Computed values

| compound | symmetry | functional | result |
|---|---|---|---|
| FeNpC2 | Amm2 | r²SCAN | worst-axis ρ0λ 41.2 ×10⁻¹⁶ Ω m² |
| Sn2AlLa | P4/mmm | r²SCAN | worst-axis ρ0λ 13.8 ×10⁻¹⁶ Ω m² |
| Al2MgSc | Cmcm | r²SCAN | worst-axis ρ0λ 19.4 ×10⁻¹⁶ Ω m² |
| Sn4CuNi | P4/mmm | r²SCAN | worst-axis ρ0λ 12.6 ×10⁻¹⁶ Ω m² |
| Mo5W | C2/m | r²SCAN | worst-axis ρ0λ 7.12 ×10⁻¹⁶ Ω m² |
| NiRh14Al | P4/mmm | r²SCAN | worst-axis ρ0λ 10.2 ×10⁻¹⁶ Ω m²; transport spin polarisation -16 % |
| InLa2SrN | P4/mmm | r²SCAN+rVV10 | worst-axis ρ0λ 38.8 ×10⁻¹⁶ Ω m² |
| ZnRh6P4 | P-6m2 | r²SCAN | worst-axis ρ0λ 26.5 ×10⁻¹⁶ Ω m² |
| YCu5Zn7 | Imm2 | r²SCAN | worst-axis ρ0λ 12.7 ×10⁻¹⁶ Ω m² |
| Au2Ba3As4 | C2/m | r²SCAN+rVV10 | worst-axis ρ0λ 948 ×10⁻¹⁶ Ω m² |
| WTa2Se6 | C2/m | r²SCAN+rVV10 | worst-axis ρ0λ 155 ×10⁻¹⁶ Ω m² |
| ZnCu2La2 | Cmmm | r²SCAN | worst-axis ρ0λ 19.2 ×10⁻¹⁶ Ω m² |
| CoFe3 | C2/m | r²SCAN | worst-axis ρ0λ 12.7 ×10⁻¹⁶ Ω m²; transport spin polarisation 65 % |
| ZnCu3Ca3 | C2/m | r²SCAN | worst-axis ρ0λ 29.2 ×10⁻¹⁶ Ω m² |
| Cu4PtPd2 | Immm | r²SCAN | worst-axis ρ0λ 17.8 ×10⁻¹⁶ Ω m² |
| Nb5Si | Cmmm | r²SCAN | worst-axis ρ0λ 16.5 ×10⁻¹⁶ Ω m² |
| PuTlRb2Se4 | P2/m | r²SCAN+rVV10 | worst-axis ρ0λ 748 ×10⁻¹⁶ Ω m²; transport spin polarisation -32 % |
| GaInSc4O | Cmcm | r²SCAN | worst-axis ρ0λ 82.0 ×10⁻¹⁶ Ω m² |
| In2PtPdSr | P4/nmm | r²SCAN | worst-axis ρ0λ 30.0 ×10⁻¹⁶ Ω m² |
| Nb5Ni4P4 | I4/m | r²SCAN | worst-axis ρ0λ 25.4 ×10⁻¹⁶ Ω m² |
| Ag2Au8Si | Imm2 | r²SCAN | worst-axis ρ0λ 36.7 ×10⁻¹⁶ Ω m² |
| La2PS | Pmmn | r²SCAN+rVV10 | worst-axis ρ0λ 23.1 ×10⁻¹⁶ Ω m² |
| Ba3Pt4In4 | Immm | r²SCAN | worst-axis ρ0λ 40.9 ×10⁻¹⁶ Ω m² |
| FeRh2Pt | I-4m2 | r²SCAN | worst-axis ρ0λ 9.98 ×10⁻¹⁶ Ω m²; transport spin polarisation 5 % |
| Au2InSnBi | C2/m | r²SCAN+rVV10 | worst-axis ρ0λ 20.8 ×10⁻¹⁶ Ω m² |
| ScHf2TaCo8 | R3m | r²SCAN | worst-axis ρ0λ 22.3 ×10⁻¹⁶ Ω m²; transport spin polarisation 43 % |
| PtCaGe2 | Cmcm | r²SCAN | worst-axis ρ0λ 29.9 ×10⁻¹⁶ Ω m² |
| Ni5CeB2 | Immm | r²SCAN | worst-axis ρ0λ 25.4 ×10⁻¹⁶ Ω m² |
| In2Ag4La3 | C2/m | r²SCAN | worst-axis ρ0λ 23.7 ×10⁻¹⁶ Ω m² |
| Pd3AuSb6Te2 | R-3 | r²SCAN | worst-axis ρ0λ 20.6 ×10⁻¹⁶ Ω m² |
| Zn4AgNi | C2/m | r²SCAN | worst-axis ρ0λ 11.8 ×10⁻¹⁶ Ω m² |
| CoTi6Ge2 | P-62m | r²SCAN | worst-axis ρ0λ 34.7 ×10⁻¹⁶ Ω m² |